Simulation summary

DFT-LDA predicts that a sheet of TaSn2S5Se (Cm) (2 layers) has a density of states N(E) averaged over approximately E$_{F}$ ± 0.2 eV of 0.200 states/eV per atom.
DFT-LDA gives MgAlB4 (Immm) a density of states N(E) averaged over approximately E$_{F}$ ± 0.2 eV of 0.131 states/eV per atom.
r2SCAN meta-GGA gives TiTaAlC (P6$_{3}$mc) a density of states N(E) averaged over approximately E$_{F}$ ± 0.2 eV of 0.325 states/eV per atom.
DFT (PBEsol) gives the (001) facet of FeB-type MnB (Pnma) (film thickness 6.1 Å) a density of states N(E) averaged over approximately E$_{F}$ ± 0.2 eV of 0.766 states/eV per atom, a spin polarization ratio near the Fermi energy of 27.15 % and a highest spin magnetic moment among all atomic sites of 2.211 μ_B.